phosphorus at the Σ9 (221)[1-10] symmetric tilt grain boundary in fcc copper (area per solute atom of 0.77 nm²) was studied in PBEsol (remark: the same calculation in r2SCAN missed its lab check), where its E_seg at the most favorable segregation site, relative to a substitutional site in bulk Cu (negative if bound) equals -0.58 eV.